| Crystal | Symmetry | System | Method | Remark | Result |
|---|---|---|---|---|---|
| ligand redistribution MoOCl3(g) + SiH2I2(g) → MoOCl2I(g) + SiH2ClI(g) | - | - | r2SCAN-D4//ωB97X-D3(BJ) | not checked against measurements | enthalpic barrier at 298 K from infinitely separated reactants along the doublet reaction path 23.2 kJ mol⁻¹ |
| MoB | I41/amd | r2SCAN structure | r2SCAN + Boltzmann transport with a constant mean free path | this method missed its lab check | Hall carrier density at 295 K from the absolute value of the average Hall coefficient 5.43 ×10²² cm⁻³; Hall mobility per nanometre of carrier mean free path (T = 295 K) 1.11 cm2/V·s |
| TaC | #225 | under uniaxial tension along [100], all other stress components relaxed | r²SCAN | - | true stress at 1% tensile strain 7.16 GPa; true stress at 2.5% tensile strain 15.9 GPa; true stress at 5% tensile strain 26.8 GPa |
| amorphous Si4O5N2 | - | one CO2 molecule, at one cell's lowest site, centred 2.72 Å from the nearest atom of the undisturbed glass, closest contact C to O 2.74 Å, at rest | r2SCAN+rVV10 | a learned potential made the glass; for the intact gas, which may also react with the glass | 7th highest harmonic vibrational wavenumber of the guest in the rigid glass 100 1/cm; 8th highest harmonic vibrational wavenumber of the guest in the rigid glass 90 1/cm; 9th highest harmonic vibrational wavenumber of the guest in the rigid glass 40 1/cm |
| gas-phase dissociative ionization e⁻ + GeHEt → GeEt + H⁺ + 2 e⁻ | - | - | ωB97M-V//ωB97X-D3(BJ) | not checked against measurements | 0 K thermochemical threshold energy 16.35 eV |
| gas-phase Ti(OH)4 fragmentation yielding Ti(OH)3 and OH | - | - | r2SCAN-D4//ωB97X-D3(BJ) | not checked against measurements | BDE(0 K) 4.66 eV |
| V_O + S near the interface of a-Al2O3 on a-In3GaZn2O8 | - | within non-crystalline Al2O3, 0.4 Å from interface no. 1 | HSE | one site in one model; this method missed its lab check | Et − Ev (+2/0), a-In3GaZn2O8 1.74 eV |
| unpassivated germanium (100) in the p(2×2) tilted-dimer structure | - | surface Ge atom (bonded to 3 Ge; 0.8 Å below the surface's top heavy atom; one of 4 alike) | PBEsol ΔSCF on r2SCAN+rVV10 geometries | a 3p hole stands in for the 3d one; less sure, as electrons probably drifted into a level that the hole pulls down | Ge 3d5/2 binding energy (referenced to the vacuum level, calibrated to one measured line) 33.87 eV; Ge 3d5/2 BE shift from the substrate signal 0.05 eV |
| β-Si3N4 | - | Fe substituting for Si (Fe_Si), charge -2, spin 2, about Cs symmetry, nucleus: N with 2 Si at 1.64 to 1.65 Å and 1 Fe at 1.95 Å, 1.95 Å from the atom with the most spin, mean of 2 alike | HSE | - | ¹⁴N A-tensor eigenvalue of smallest magnitude 0.39 MHz; ¹⁴N A-tensor eigenvalue of intermediate magnitude 1.42 MHz; principal ¹⁴N hyperfine coupling constant of largest magnitude 2.34 MHz; core-polarization correction to the ¹⁴N Fermi-contact hyperfine coupling -0.53 MHz |
| CHC(a) → CH(a) + C(a) on Ru(0001) precovered with 3.9 × 10¹⁴ N atoms/cm² | - | periodic surface cell of 1.02 square nanometres | r2SCAN+rVV10//rev-vdW-DF2 | not checked against measurements; the layer rearranges into a higher form than its reference, and a lower one may exist; the search may have missed a lower arrangement of the layer | ΔEr (each adsorbed species calculated separately) 0.33 eV |
| H adsorbed on clean Al(100), coverage 3.1 nm⁻² | - | in-plane supercell area: 1.27 nm2 | r2SCAN+rVV10 | - | back-bond scission count per cell 0.0 |
| amorphous In-Ga-Zn oxide (In:Ga:Zn = 1:1:4) | - | O atom (neighbours Zn at 1.93 Å (which has 4 O), Zn at 1.96 Å (4 O), Zn at 1.98 Å (3 O), Zn at 2.01 Å (4 O); 2.6 Å from the defect) at an O vacancy holding one H (charge +1; as H on metal; the missing O was bonded to 1 In and 3 Zn; nearest metals Zn at 1.7 Å, Zn at 1.9 Å, In at 2.2 Å, Zn at 2.5 Å and Ga at 3.6 Å) | HSE06 on r2SCAN geometries | such values missed their lab check; a learned potential made the glass | ¹⁷O QCC (C_Q) 1.73 MHz; electric field gradient asymmetry parameter 0.21 |
| otherwise H-terminated Si(110) | - | band of the bend of SiH bonded to three Si (6 modes per cell) at the reacting site after the step SiHCl3(g) → SiHCl2* + Cl* (at two bonded surface atoms (bare Si and bare Si)), slab model with a cell area of 1.3 nm² | r2SCAN+rVV10 | the product may have lower forms | intensity-weighted centroid of the harmonic frequencies 629 1/cm; ω_harm (D in place of H) 466 1/cm |
| unsaturated bond on a Si atom bonded to three N atoms, close to the interface of Si3N4 on the polar faces of GaN | - | 5.1 Å into the amorphous Si3N4 from interface 2, the N face, (000-1), of GaN against Si3N4, total charge +1, reaction: Si-H + H on an anion → bare Si + H2 | r²SCAN | one path at one site in one model; the H2 is bound to the site; not checked against measurements | relative IS energy (reference: neutral dangling bond alone + H2 gas + hole at Ev of GaN) -3.24 eV; E(TS) − E(neutral DB) − E(H2, gas) − E(hole at GaN VBM) -1.26 eV; final-state energy minus the summed energies of the lone neutral dangling bond, gas-phase H2 and a hole at the GaN valence band edge -1.29 eV |
| the reaction CH3CHI* → CH3CH* + I* on Cu(111) | - | - | optB88-vdW//rev-vdW-DF2 | not checked against measurements | ΔEr (each adsorbed species calculated separately) -0.64 eV |
| the reaction MoF* → Mo* + F* on Si-terminated tetragonal MoSi2(112) | - | - | rev-vdW-DF2 | - | breaking Mo-F bond distance at the TS 2.05 Å; rigid-slab imaginary frequency at the first-order saddle point, given as a positive number 169 1/cm; q_Bader(ads) at the TS -0.34 e; change in forward activation energy on including zero-point energy -0.01 eV |